Task: estimate the transition-state theory on ωB97M-V//r²SCAN+rVV10 result for the reaction O-H* + MoO2(acac)2 → O-MoO(OH)(acac)2* (MoO2(acac)2 = bis(acetylacetonato)dioxomolybdenum) on amorphous WO3 with an OH density of 4.1 nm⁻², as a model of native W oxide (A = 1.46 nm², P = 10 Pa) (remark: r2SCAN+rVV10 missed its lab check on sticking probabilities; a lower path may exist; one patch of a glass that a learned potential made; the product can fall back, so it assumes a further step that takes 1 s; with estimated vibrations).
Answer: log10 of the net rate per site in s⁻¹, ignoring competing reactions (150 °C) -10.8, log10 of the net rate per site in s⁻¹, ignoring competing reactions (250 °C) -11.8, log10 of the net rate per site in s⁻¹, ignoring competing reactions (350 °C) -12.7 and log10 of the net rate per site in s⁻¹, ignoring competing reactions (450 °C) -13.4

Task: estimate the transition-state theory on optB88-vdW//r²SCAN+rVV10 result for the reaction O-H* + Hf(NMe2)4 → O-Hf(NMe2)3* + HNMe2 (Hf(NMe2)4 = tetrakis(dimethylamido)hafnium) at a full inhibitor layer of methanesulfonic acid (bound by MeSO3H + OH* → CH3SO3* + H2O; 3.4 per nm²), less one molecule per cell, on amorphous SiO2 with 4.1 OH per nm² (1.45 nm² cell, gas at 10 Pa) (remark: not checked against measurements; an unconfirmed saddle; one patch of a glass that a learned potential made; the slab has a lower form; with estimated vibrations).
Answer: log10 of the net rate per site in s⁻¹, ignoring competing reactions (150 °C) 4.1, log10 of the net rate per site in s⁻¹, ignoring competing reactions (250 °C) 3.5 and log10 of the net rate per site in s⁻¹, ignoring competing reactions (350 °C) 2.2